Computed values

Compound  Symmetry  Method  Shear modulus [GPa]  Young's modulus of elasticity [GPa]  Lateral contraction ratio ν  Crystal density [g/cm^3]  Bulk modulus (K) [GPa]  Ranganathan–Ostoja-Starzewski anisotropy index
C22H20F4I2N4O2  P-1  r2SCAN+rVV10  6.5  16.7  0.28  2.09  11.1  4.5
ScNiAl3  Pnma  DFT-r2SCAN  62.1  156  0.26  3.80  108  0.39